Computed values

crystal & space group & functional & result & experiment \\
\hline
Ti2Be3Si & Pmna & DFT (r2SCAN) & calculated density 3.63 g/cc; cohesive energy (E_coh) 4.69 eV atom⁻¹; density of states at the Fermi energy 0.308 per eV per atom & - \\
MoWO6 & P21/c, No. 14 & r2SCAN+U & calculated density 5.82 g/cc; formation energy with respect to competing phases 4 meV per atom & - \\
Cs2ThNi6P6 & I4/mmm & DFT (r2SCAN) & calculated density 6.01 g/cc; formation energy with respect to competing phases 65 meV per atom; cohesive energy (E_coh) 4.42 eV atom⁻¹; density of states at the Fermi energy 0.50 per eV per atom & - \\
MgBeC & R3m & vdW-DF3-opt2 & calculated density 2.40 g/cc; formation energy with respect to competing phases 213 meV per atom & - \\
NaCl-type SnSe & - & r2SCAN+rVV10 & calculated density 6.12 g/cc; density of states at the Fermi energy 0.013 per eV per atom & SnSe (orthorhombic, Pnma): density = 6.18 g/cm³ \\
Ti2LiO4 spinel & - & DFT (r2SCAN) & calculated density 3.73 g/cc; formation energy with respect to competing phases -16 meV per atom; density of states at the Fermi energy 0.27 per eV per atom & - \\
CaRhIn2 & Cmcm & DFT (r2SCAN) & calculated density 6.97 g/cc; formation energy with respect to competing phases -33 meV per atom; cohesive energy (E_coh) 3.71 eV atom⁻¹; density of states at the Fermi energy 0.46 per eV per atom & - \\
Ga2Pd6O9 & P2/m, No. 10 & DFT (r2SCAN) & calculated density 7.55 g/cc; formation energy with respect to competing phases 41 meV per atom; cohesive energy (E_coh) 4.25 eV atom⁻¹; density of states at the Fermi energy 0.14 per eV per atom & - \\